## InAl3O6 (space group Cm), on the lattice of InGa3O6
RPBE results
average electron effective mass: 0.31 m_0

## O6PbSnSrZr (space group P4/mmm)
GGA-PBEsol results
average electron effective mass: 0.42 m_0

## HfO6Pb2Ti (space group P4mm)
r2SCAN+rVV10 results
remark: doubtful
average electron effective mass: 1.01 m_0

## HfO4Te (space group Cmmm)
r²SCAN results
remark: doubtful
average electron effective mass: 0.45 m_0

## CdGaInTe4 (space group P222)
r2SCAN+rVV10 results
average electron effective mass: 0.14 m_0

## sphalerite (zinc sulfide), +1.2% biaxial strain in the (001) plane
GGA-PBE results
average electron effective mass: 0.17 m_0
lab value: unstrained ZnS (zincblende, F-43m): electron mass = 0.34 m_e (average mass at zone centre)

## ordered In0.2Al0.8N (space group R-3m), -2.25% biaxial strain in the (0001) plane, other dimensions held
GGA-PBEsol results
average electron effective mass: 0.55 m_0

## cadmium bromide, sheet
GGA-PBEsol results
average electron effective mass: 0.46 m_0